Calculated properties

PMCA CZTS
functional: r²SCAN
electron mass (in the ab plane): 0.31 m_e
electron mass (along c): 0.33 m_e

sodium bifluoride in Pnnm, no. 58
functional: r²SCAN
energy above hull: 0.0 meV/atom
cohesive energy: 3.68 eV/atom
density: 2.37 g/cm³
experiment: NaHF2 (R-3m): density 2.14 g/cm³